{"formula": "C54 titanium digermanide", "xc": "DFT (PBE)", "density [g/cm³]": 6.61, "energy above competing phases [meV/atom]": -8, "cohesive energy [eV/atom]": 4.67, "states at Fermi level [per eV per atom]": 0.36, "observed": "density 6.69 g/cm³ (TiSi2 type, X-ray)"}